Within BEEF-vdW, CaMgTi4O8 in Amm2, no. 38 is found to have an average volume per atom of 10.6 Å³ per atom.
Pb substituting for Sn in CoSn2 in I4/mcm (1 in 16) was studied in HSEsol, where its electronic DOS in a window of about ±0.4 eV centered on the Fermi energy equals 0.317 states/eV per atom.
Within TM, YAlSi2 in P-3m1, no. 164 is found to have an electronic DOS in a window of about ±0.2 eV centered on the Fermi energy of 0.303 states/eV per atom.
Within HSE06, a neutral S-on-P antisite (S_P) in Cs2NiP2S6 in P21/c, no. 14 (cell size N_atoms = 44) is found to have a computed widest gap in the density of states around E_F of 1.803 eV, a computed HOMO-LUMO gap of 1.803 eV, a total spin magnetic moment of the cell of 7 μ_B and a highest spin moment of any atom of 1.585 μ_B.